First-principles data

Q: What does PBEsol give for the TaNb3Ru4(110) surface (space group P4/mmm) (d_slab = 6.4 Å)?
A: The near-Fermi-level density of states (DOS, window half-width ≈ 0.2 eV) is 0.867 states/eV per atom.

Task: estimate the HSE06 result for TaNb2W2Mo (space group Amm2).
Answer: near-Fermi-level density of states (DOS, window half-width ≈ 0.2 eV) 0.564 states/eV per atom

Q: What does PBEsol give for the (11-20) surface of Mg4RhAu2Ag (space group R-3m) (4.5 Å film) (remark: doubtful)?
A: The near-Fermi-level density of states (DOS, window half-width ≈ 0.2 eV) is 0.507 states/eV per atom.

Q: What does OFR2 give for Ba2AuCu (space group R3m)?
A: The near-Fermi-level density of states (DOS, window half-width ≈ 0.2 eV) is 0.679 states/eV per atom and the mean carrier speed at the Fermi energy is 3.436 10⁵ m/s.

Task: estimate the r2SCAN result for PdNi2InSb (space group P3m1).
Answer: near-Fermi-level density of states (DOS, window half-width ≈ 0.2 eV) 0.518 states/eV per atom

Task: estimate the optB88-vdW result for L21 TiPd2In.
Answer: near-Fermi-level density of states (DOS, window half-width ≈ 0.2 eV) 0.870 states/eV per atom and mean carrier speed at the Fermi energy 2.984 10⁵ m/s

Task: estimate the HSE06 result for the Ir3Sn4(10-11) surface (space group R-3m) (d_slab = 3.6 Å).
Answer: near-Fermi-level density of states (DOS, window half-width ≈ 0.2 eV) 0.511 states/eV per atom

Q: What does LDA give for a (10-10)-oriented film of MgNi2In (≈11-Å-thick layer with the outermost In substituted by Tl, indices in the ordered crystal's lattice basis)?
A: The near-Fermi-level density of states (DOS, window half-width ≈ 0.2 eV) is 0.682 states/eV per atom.

Q: What does LDA give for the ZrNiCuSi2(100) surface (space group I-4m2) (d_slab = 3.7 Å)?
A: The near-Fermi-level density of states (DOS, window half-width ≈ 0.2 eV) is 0.549 states/eV per atom.

Q: What does vdW-DF-cx give for the TaNbN2(11-20) surface (space group P-6m2) (d_slab = 8.8 Å)?
A: The near-Fermi-level density of states (DOS, window half-width ≈ 0.2 eV) is 0.540 states/eV per atom.

Task: estimate the PBEsol result for the μ-phase Ta7Ni6(10-11) surface (d_slab = 12.5 Å).
Answer: near-Fermi-level density of states (DOS, window half-width ≈ 0.2 eV) 1.072 states/eV per atom

Task: estimate the HSE06 result for the ZrTi4(110) surface (space group I4/m) (d_slab = 13.9 Å).
Answer: near-Fermi-level density of states (DOS, window half-width ≈ 0.2 eV) 0.859 states/eV per atom

Q: What does PBEsol give for UPt3 (space group P63/mmc)?
A: The near-Fermi-level density of states (DOS, window half-width ≈ 0.2 eV) is 1.704 states/eV per atom, the near-E_F spin polarization is 67.55 % and the maximum local spin moment is 1.185 μ_B.
When it is measured, the ordered moment is 0.02 μB (for U, neutron diffraction).

Q: What does r²SCAN+SOC give for the Ta4C2SbAs(11-20) surface (space group P-6m2) (d_slab = 6.6 Å)?
A: The near-Fermi-level density of states (DOS, window half-width ≈ 0.2 eV) is 0.518 states/eV per atom.

Task: estimate the rev-vdW-DF2 result for the (010) surface of LaRuSi2 (space group P21/m) (8.2 Å film).
Answer: near-Fermi-level density of states (DOS, window half-width ≈ 0.2 eV) 0.552 states/eV per atom

Task: estimate the PBEsol result for the Y4N3(100) surface (space group I4/mmm) (d_slab = 7.3 Å).
Answer: near-Fermi-level density of states (DOS, window half-width ≈ 0.2 eV) 0.420 states/eV per atom